DFT results

HfO2 (110) (Pca21)/rhombohedral KHoS2 (10-14) interface by r2SCAN+rVV10 with HSE06 band edges (remark: 4f levels left out) -> valence band offset ΔE_v (positive if lower in KHoS2) -2.12 eV, conduction band offset ΔE_c (positive if lower in KHoS2) 0.74 eV
orthorhombic Ca2SiO4 (010) covered by cubic PdCu3 (110) by r2SCAN+rVV10 -> shortest interatomic distance across the interface 1.92 Å, interface dipole potential 1.90 eV
cubic TmAu (100) covered by tetragonal Fe2B (001) by r2SCAN+rVV10 -> work of separation 4.53 J/m2, shortest interatomic distance across the interface 2.72 Å, work function of Fe2B minus that of TmAu 1.70 eV
ZrIr3 on InP(001) by r2SCAN meta-GGA -> interfacial energy 0.12 J/m2
Fd-3m ZnGa2O4(100) on Fm-3m Pd(100) by r2SCAN+rVV10 (remark: this method missed its lab check) -> out-of-plane static permittivity of the film's bulk crystal 10.5, bulk high-frequency dielectric constant of the film material along the film normal 3.87
cubic RbCl (100) covered by monoclinic ZrO2 (11-1) by r2SCAN+rVV10 -> work of separation 0.40 J/m2, shortest interatomic distance across the interface 2.71 Å, interface dipole potential 1.06 eV
NiAl (110) on Sr-terminated SrHfO3 (010) by r2SCAN+rVV10 with HSE06 band edges -> electron barrier height 2.50 eV
F-43m TiNiSn(100) on I-42d AgGaS2(101) by r2SCAN+rVV10 -> work of separation 1.67 J/m2, shortest interatomic distance across the interface 2.19 Å, interface dipole potential -0.81 eV
F-43m BN(100) on R-3c Al2O3(11-23) by r2SCAN+rVV10 with HSE06 band edges -> valence band offset ΔE_v (positive if lower in Al2O3) 2.81 eV, conduction band offset ΔE_c (positive if lower in Al2O3) 0.41 eV
Fm-3m AgBr(111) on R-3m TlBiS2(0001) by r2SCAN+rVV10 with HSE06 band edges -> valence band offset ΔE_v (positive if lower in TlBiS2) -0.62 eV
Fm-3m CaF2(110) on F-43m CdSe(110) by r2SCAN+rVV10 -> work of separation 0.31 J/m2, shortest interatomic distance across the interface 2.26 Å, interface dipole potential -1.06 eV
Zr3Si2/Si (111), with Ir segregation by r2SCAN meta-GGA -> interfacial energy 0.34 J/m2
substitutional In on the Ge/Si site at the PtSi(110)/Si0.5Ge0.5(111) interface, 1.25×10¹⁴ per cm² by HSE06 hybrid DFT (remark: the Fermi level reaches a band edge; an idealized interface; the same calculation in r2SCAN failed its lab check) -> change in electron barrier height upon doping -0.01 eV
TiSb2/Ge (110) by r2SCAN with HSE06 band edges (remark: this method failed its lab check) -> electron barrier height 0.52 eV, hole barrier height 0.13 eV
YAg/6H-SiC (0001) by r2SCAN meta-GGA -> interfacial energy 1.52 J/m2
C in place of Ge at the interface of TiGe2(010) on Ge(001), 1.24×10¹⁴ per cm² by HSE06 hybrid DFT (remark: another sort of site lies lower; an idealized interface; the same calculation in r2SCAN failed its lab check) -> change in electron barrier height upon doping -0.06 eV